Computed values

## gas-phase reaction MoCl3(OH)2 → MoCl2(OH)2 + Cl
ωB97M-V//PBE0-D3(BJ) results
bond dissociation enthalpy at 298 K: 230.9 kJ/mol
Gibbs energy of reaction at 298 K and 1 bar: 189 kJ/mol
Gibbs energy of reaction at 500 K and 1 bar: 161 kJ/mol
Gibbs energy of reaction at 700 K and 1 bar: 132 kJ/mol

## 3-atom Mg cluster on bare distorted cubic TaN(100), lowest-energy isomer identified, without surface reaction
RPBE results
remark: the same calculation in r2SCAN+rVV10 missed its lab check; a soft, vacancy-free slab, unlike the real crystal
binding energy per atom against isolated adatoms (positive if bound): 0.37 eV
energy to detach one atom as an isolated adatom: 0.60 eV
energy per atom relative to the bulk metal: 0.28 eV
binding energy per atom against free atoms (positive if bound): 1.05 eV